First-principles data

## Mn2IrGe [#123]
r2SCAN results
net spin moment: 1.82 μB/atom